elementary step CH₃C(CH₂)CH₃* + * → CH₃C(CH)CH₃* + H* on Ru(101̄5)
functional: optB88-vdW//rev-vdW-DF2
remark: not checked against measurements
ΔE of reaction with adsorbates at infinite separation: 0.02 eV